First-principles data

transition-state theory on rev-vdW-DF2//r2SCAN+rVV10 predicts that the reaction MoO2(acac)2 → C10H13MoO6* + H* (by C-H scission, on the surface's metal atoms; MoO2(acac)2 = bis(acetylacetonato)dioxomolybdenum) on clean TiN(100) (in-plane cell area 1.78 nm², pressure of the gas 10 Pa) (remark: this method missed its lab check on sticking probabilities; assumes that the H is carried off; crowded by its periodic images; the adsorbed molecule has a nearly broken bond; with estimated vibrations) has a log10(net TOF / s⁻¹) at 150 °C, without competing reactions of -0.7, a log10(net TOF / s⁻¹) at 250 °C, without competing reactions of 1.7, a log10(net TOF / s⁻¹) at 350 °C, without competing reactions of 3.3 and a log10(net TOF / s⁻¹) at 450 °C, without competing reactions of 3.9.
transition-state theory on rev-vdW-DF2//r2SCAN+rVV10 gives the reaction HfCp(NMe2)3 → Hf(C5H5)(NMe2)2* + NMe2* (opening one of the surface's Si-O bonds; HfCp(NMe2)3 = (cyclopentadienyl)tris(dimethylamido)hafnium) on SiO2(101) (α-cristobalite, 4.9 Si-H/nm²) (in-plane cell area 1.63 nm², pressure of the gas 10 Pa) (remark: this method missed its lab check on sticking probabilities; a lower path may exist; with estimated vibrations) a log10(net TOF / s⁻¹) at 150 °C, without competing reactions of -32.8, a log10(net TOF / s⁻¹) at 250 °C, without competing reactions of -27.4, a log10(net TOF / s⁻¹) at 350 °C, without competing reactions of -23.7 and a log10(net TOF / s⁻¹) at 450 °C, without competing reactions of -21.0.
transition-state theory on optB88-vdW//r2SCAN+rVV10 predicts that the reaction O-H* + HfCl4 → O-HfCl3* + HCl at a full inhibitor layer of 1,2-ethanedithiol (bound by ethanedithiol + OH* → C2H5S2* + H2O; 3.3 per nm²) on amorphous HfO2 surface with an OH density of 6.7 nm⁻² (in-plane cell area 1.19 nm², pressure of the gas 10 Pa) (remark: not checked against measurements; an unconfirmed saddle; one patch of a glass that a learned potential made; the separated products may be too high; with estimated vibrations) has a log10(net TOF / s⁻¹) at 150 °C, without competing reactions of -1.4, a log10(net TOF / s⁻¹) at 250 °C, without competing reactions of -1.1 and a log10(net TOF / s⁻¹) at 350 °C, without competing reactions of -1.1.
transition-state theory on optB88-vdW//r2SCAN+rVV10 predicts that the reaction C8H17S* → C8H17* + S* at a full inhibitor layer of 1-octanethiol (bound by OctSH → C8H17S* + ½ H2; 6.1 per nm²) on clean tungsten (110) surface (1.48 nm² surface unit cell) (remark: r2SCAN+rVV10 missed its lab check on layers' densities and losses; the product can fall back, so it assumes a further step that takes 1 s; the products may lie far above their lowest places; with estimated vibrations) has a log10(net TOF / s⁻¹) at 150 °C, without competing reactions of -2.4, a log10(net TOF / s⁻¹) at 250 °C, without competing reactions of -2.0, a log10(net TOF / s⁻¹) at 350 °C, without competing reactions of -1.7 and a log10(net TOF / s⁻¹) at 450 °C, without competing reactions of -1.6.